DFT results

gas-phase ligand-exchange reaction Ga(CH3)3 + AlH3 → GaH(CH3)2 + AlH2(CH3) by collision theory for hard spheres 5 Å across (remark: not checked against measurements; no saddle was found, and the real rate may be far lower) -> log10 k_∞ at 100 °C (upper limit, k_∞ in cm³ molecule⁻¹ s⁻¹) -9.3, log10 k_∞ at 200 °C (upper limit, k_∞ in cm³ molecule⁻¹ s⁻¹) -9.3, log10 k_∞ at 300 °C (upper limit, k_∞ in cm³ molecule⁻¹ s⁻¹) -9.3, log10 k_∞ at 400 °C (upper limit, k_∞ in cm³ molecule⁻¹ s⁻¹) -9.2
Si(100)-(2×1), with one OH and one H on each dimer, and every OH on the same side of the row, reaction O-H* + ZrCl4 → O-ZrCl3* + HCl (first ligand exchange), 1.18 nm² cell by r2SCAN+rVV10 -> transition-state shift in the cell's outward dipole with respect to the surface before the reaction step -0.73 e Å, Hirshfeld partial charge of the reacting O at the TS -0.38 e, Hirshfeld partial charge of the reacting H at the TS 0.07 e, Hirshfeld partial charge of the reacting Zr at the TS 0.88 e, Hirshfeld partial charge of the reacting Cl at the TS -0.02 e, reaction-induced change in the cell's outward surface dipole, with any gaseous byproduct removed, relative to the surface before the step -0.68 e Å
Rh_6 cluster on β-Si3N4(10-10) with 4.5 NH2 and 4.5 NH groups per nm², most stable structure located, not reacted with the substrate by PBEsol (remark: the same calculation in r2SCAN+rVV10 missed its lab check; an atom lies within the surface) -> per-atom dissociation energy of the supported cluster into isolated adatoms 1.51 eV, E/atom above the bulk metal 2.21 eV, E_b/n relative to isolated gas-phase atoms (positive = bound) 4.47 eV, energy to split into supported clusters of 4 and 2 atoms 3.32 eV, energy to split into supported clusters of 3 and 3 atoms 4.42 eV
the gas-phase dissociative ionization e⁻ + GaH2(NEt2) → GaH2 + NEt2⁺ (rearranged) + 2 e⁻ by PBE0-D3(BJ)//ωB97X-D3(BJ) (remark: not checked against measurements) -> minimum energy thermochemically required for the reaction at 0 K 8.40 eV
gas-phase dissociative electron attachment e⁻ + TiCpMe3 → TiMe3⁻ + Cp by B2GP-PLYP-D3(BJ)//ωB97X-D3(BJ) (remark: not checked against measurements; a ground state's spin is unsure) -> minimum energy thermochemically required for the reaction at 0 K 3.58 eV
fluorinated anatase TiO2(001), with 4.7 terminal F per nm², etch step *TiF + *O + HF(g) + H2O(g) → *TiF-F + *O-H + H2O(g) (HF splitting its H-F bond over TiF and O, with H2O as the proton's relay), 1.28 nm^2 surface supercell by RPBE//r2SCAN+rVV10 (remark: not checked against measurements; a barrierless path may exist; a higher saddle may lie on the way; the saddle covers only a later part of the step) -> reaction barrier with respect to the path's starting point 0.11 eV, E_TS − E_separated reactants -0.11 eV, E_a,overall (largest rise from any state to a later one, incl. desorption) 0.31 eV
amorphous SiO2 with 4.1 OH per nm², C atom (in C8H18MoN2; bonded to N and 3 C; C-N 1.44 Å, C-C 1.53 Å) of the adsorbed product of the step O-H* + O-Mo(NtBu)2(NMe2)* → (O)2Mo(NtBu)2* + HNMe2 (earlier: Mo(NtBu)2(NMe2)2 binds at O-H and loses NMe2 as HNMe2), coverage 0.69 per nm² by HSE06 ΔSCF on r2SCAN+rVV10 geometries (remark: not checked against measurements; one small patch, and a learned potential made the glass; the surface is metastable, as it has a lower form; the product may have lower forms) -> core-level C 1s binding-energy shift (relative to C bonded to N and 3 C in gaseous Mo(NtBu)2(NMe2)2) 0.74 eV
crystalline germanium (Fd-3m) with 2.0×10²⁰ cm⁻³ of aluminum impurities occupying 0.463% of the lattice sites, non-SOC calculation, ordered array of neutral impurities, host at its undoped r2SCAN lattice constants, conduction band edge defined at L by TASK on r2SCAN geometries (remark: not checked against measurements) -> conduction band energy at the Γ point with respect to the CBM in the pristine host -0.077 eV, doping-induced shift of the Γ valley relative to the conduction band edge 0.013 eV, Δ-valley energy at 0.81 Γ–X relative to the CBM (undoped) 0.439 eV, shift in CB valley position relative to E_C after doping, at 0.81 of the distance from the zone center to X -0.010 eV
gaseous HfCp2Me2⁻, doublet, anion of: bis(cyclopentadienyl)dimethylhafnium by ωB97X-D3(BJ) (remark: more diffuse functions might bind the anion more; the ion is at best metastable) -> Hf partial atomic charge (Hirshfeld) 0.43 e, Hirshfeld charge per Cp ligand -0.36 e, net charge on each methyl ligand from Hirshfeld population analysis -0.36 e, Hf Hirshfeld spin population 0.48, Hirshfeld spin population on each cyclopentadienyl ligand 0.22, spin population (Hirshfeld) of each Me ligand 0.04
gaseous RhFCl2, name: dichlorofluororhodium by r2SCAN-D4//ωB97X-D3(BJ) (remark: not checked against measurements; a ground state's spin is unsure) -> adiabatic ionization energy 10.05 eV, EA_adiab 3.46 eV, negative-ion vertical detachment energy 4.11 eV
N on O's site near the interface of amorphous SiO2 on amorphous InGaZnO4 (model 2), 1.5 Å into the amorphous InGaZnO4 from interface 1 by TASK (remark: one site in one model; the glass itself may hold the carrier; an unsure charge correction; the same calculation in HSE06 missed its lab check) -> (+3/+1) charge transition level above the VBM of amorphous InGaZnO4 0.38 eV
silicon-rich hydrogenated amorphous silicon nitride (SiN:H) with 13% H (modelled as Si52N56H16), reaction Si-H + H2O → Si-OH + H2 of one molecule with one Si-H bond, at one 1.48 Å bond picked as typical, with the attacked Si bonded to 1 H and 3 N, and the leaving H to 1 Si by r2SCAN on r2SCAN+rVV10 geometries (remark: barely checked against measurements; the glass is a bond-switching model; probably about 0.2 eV too low, to judge by coupled cluster on molecules) -> TS energy (relative to the isolated molecule and bare glass) 1.47 eV, reaction barrier measured from the molecule's most stable state beside the bond 1.81 eV
gaseous ZnCl(OAc)⁺, doublet, rearranged, cation of: (acetato)chlorozinc by ωB97X-D3(BJ) -> zinc–chlorine distance 2.045 Å, minimum interatomic separation between Zn and O 1.875 Å
an isolated pair of neutral H and I atoms, lowest electronic state found, relative to the separate atoms by scalar-relativistic r2SCAN (remark: not checked against measurements) -> two-body interaction energy at 0.05 Å separation 9857.7 eV, two-body interaction energy at 0.07 Å separation 6150.3 eV, two-body interaction energy at 0.1 Å separation 3567.5 eV, two-body interaction energy at 0.125 Å separation 2468.6 eV, two-body interaction energy at 0.15 Å separation 1804.8 eV, two-body interaction energy at 0.2 Å separation 1079.6 eV
gas-phase reaction Al(acac)(CH3)2 → Al(acac)(CH3) + CH3, acac: acetylacetonate by r2SCAN-D4//PBE0-D3(BJ) (remark: not checked against measurements) -> molar enthalpy of reaction at 298 K 307.9 kJ/mol
uncovered (0001) face of cobalt, C atom (bonded to 3 H and C; one of 2 alike) of intact adsorbed iPrOH, surface coverage 1.19 nm⁻² by r2SCAN on r2SCAN+rVV10 geometries (remark: the hole is probably overscreened in this small cell) -> Bader charge of C with the core hole (hole charge included) -1.12 e, Bader electrons gained by the adsorbate upon core-hole creation (overestimates the charge transfer) 0.31
ZnF2 (110) surface, ligand transfer F* + HBr → Br* + HF, which hands Br to a top Zn atom (originally bonded to 5 F), 1.65 nm^2 surface supercell by r2SCAN+rVV10 -> ZPE correction to the reaction energy (separated reactants → separated products) 0.05 eV
cubic Ta (tantalum) (space group Im-3m), step edge parallel to [1-10] between (110) terraces, 11-fold coordinated Ta atom (neighbors within 3.41 Å) on the stepped (7 7 -2) surface with 11.5 Å wide terraces and unreconstructed single-layer steps by PBEsol -> z − z_bulk (z along the outward normal of the vicinal surface) -0.01 Å, average relative bond-length change Δd/d_bulk -0.6 %, occupied d-band center relative to the Fermi level -1.59 eV
S at the coincidence interface of Rh(111) with N-terminated WC-type TaN(0001), one solute atom per 1.00 nm², matched at 16:13 surface cells, rotated by 13.9°, TaN strained by 1.5% and 1.5% by PBEsol (remark: the same calculation in r2SCAN missed its lab check; an idealized interface, with no sites tried inside the TaN; the fracture surfaces are metastable) -> ΔW_sep per solute atom (Rice-Wang), solute on the TaN fracture surface, negative for embrittlement -0.76 eV
B2 OsAl by TASK (remark: not checked against measurements) -> total Fermi surface area, summed over both spins 54.8 Å⁻², mean Fermi velocity v_F 8.89 ×10⁵ m/s, DOS at E_F 0.591 states/(eV atom)
amorphous form of InGaZnO4, O atom (bonded to 1 Ga and 2 Zn; 2.55 Å from the defect) at an O vacancy holding two H (charge 0; as two H on metals; the missing O was bonded to 2 In, 1 Ga and 1 Zn; nearest metals In at 2.1 Å, Zn at 2.2 Å, Ga at 2.3 Å, In at 2.6 Å and Zn at 3.0 Å) by r²SCAN (remark: such values missed their lab check; a learned potential made the glass) -> ¹⁷O quadrupolar coupling constant C_Q 5.64 MHz, asymmetry parameter of the nuclear quadrupole interaction 0.05
Ca3Sn2O7 (space group Cmc21) by DD-PBE0 on r2SCAN+rVV10 geometries -> theoretical energy gap 5.23 eV
hexagonal AlN (aluminum nitride) (space group P6_3mc), primary Al recoil, wurtzite, PKA bonded to 4 N, 192-atom supercell at 0 K, recoil direction [0.91 -0.22 -0.69 -1], 48° from the direction to a bonded neighbor, impact parameter 0.9 Å with the N atom 4.3 Å ahead, single trajectory at a PKA energy of 42.8 eV by r2SCAN molecular dynamics -> kinetic energy of the primary knock-on atom at 35.96 fs 2.43 eV, kinetic energy of the primary knock-on atom at 55.82 fs 0.57 eV, kinetic energy of the primary knock-on atom at 81.74 fs 0.15 eV, kinetic energy of the primary knock-on atom at 121.57 fs 0.04 eV, kinetic energy of the primary knock-on atom at 182.83 fs 0.06 eV, kinetic energy of the primary knock-on atom at 270.62 fs 0.19 eV
amorphous gallium zinc oxide with an atomic Ga:Zn ratio of 1:5, O vacancy (charge +1; the missing O was bonded to 4 Zn; nearest metals Zn at 2.0 Å, Zn at 2.0 Å, Zn at 2.1 Å, Zn at 2.2 Å and Zn at 2.8 Å) by HSE06 on r2SCAN geometries (remark: not checked against measurements; a learned potential made the glass; it may ionize in a larger cell; this form is never the stable one in HSE06) -> rms width of the whole ESR spectrum from In, Ga and H hyperfine coupling 2.5 mT, residual In, Ga and H hyperfine-induced ESR width without the dominant nucleus (SD of the full spectrum about its centre) 0.8 mT, spin participation ratio (as a fraction of a cell of about 150 atoms) 0.115